According to r2SCAN+rVV10, Ti3Mo3Co7 (No. 160) (-0.75% biaxial strain in the (11-20) plane) has a volume of 12.3 Å³/atom.
According to PBEsol, ZrMoCN (No. 164) (+3% biaxial strain in the (0001) plane) has a volume of 11.7 Å³/atom.
According to PBE, TmErCo2As2 (No. 194) has a volume of 17.8 Å³/atom.
According to r²SCAN, Ni4SiGe3 (Pm) has a volume of 13.0 Å³/atom.